First-principles data

1. the reaction CH3O* → CH3* + O* on Rh(100): rev-vdW-DF2 C-O distance in the transition state (breaking bond) 1.87 Å, magnitude of the transition state's imaginary frequency (rigid slab) 597 cm-1, net Bader charge on the adsorbate in the transition state -0.53 e, zero-point correction to the forward barrier -0.11 eV
2. the reaction CH3OH* → CH3* + OH* on Mo(110) precovered with 12.5 CO per nm², 1.12 nm² cell: rev-vdW-DF2 C-O distance in the transition state (breaking bond) 2.23 Å, magnitude of the transition state's imaginary frequency (rigid slab) 293 cm-1, net Bader charge on the adsorbate in the transition state -0.18 e, zero-point correction to the forward barrier -0.13 eV
3. surface reaction CH3OH* → CH3* + OH* on Ru(0001) precovered with 1.3 (Cp)/nm², surface cell area 1.59 nm²: rev-vdW-DF2 (remark: a structure isn't fully relaxed; a lower path, on which other bonds change too, may exist) C-O distance in the transition state (breaking bond) 2.41 Å, magnitude of the transition state's imaginary frequency (rigid slab) 298 cm-1, net Bader charge on the adsorbate in the transition state -0.46 e, zero-point correction to the forward barrier -0.20 eV
4. elementary step CH2OH* → CH2* + OH* over Al/Cu-terminated CuAl2(101) (θ phase): rev-vdW-DF2 C-O distance in the transition state (breaking bond) 2.15 Å, magnitude of the transition state's imaginary frequency (rigid slab) 275 cm-1, net Bader charge on the adsorbate in the transition state -0.89 e, zero-point correction to the forward barrier -0.11 eV
5. elementary step OC(O)CHC(O)O* + * → OC(O)CHCO* + O* on Pt(111): rev-vdW-DF2 C-O distance in the transition state (breaking bond) 1.92 Å, magnitude of the transition state's imaginary frequency (rigid slab) 259 cm-1, net Bader charge on the adsorbate in the transition state -1.01 e, zero-point correction to the forward barrier -0.07 eV
6. HCOOH* → HCO* + OH* elementary step on iridium (111) with 3.1 acac ligands per square nanometre, 1.61 nm² cell, acac: acetylacetonate: rev-vdW-DF2 (remark: the layer has a lower arrangement that the search missed; counts from the reactant's rearranged layer; the top may be too high, as its layer is in a higher form than the reactant's; the search may have missed a lower arrangement of the layer) C-O distance in the transition state (breaking bond) 1.85 Å, magnitude of the transition state's imaginary frequency (rigid slab) 252 cm-1, net Bader charge on the adsorbate in the transition state -0.68 e, zero-point correction to the forward barrier -0.04 eV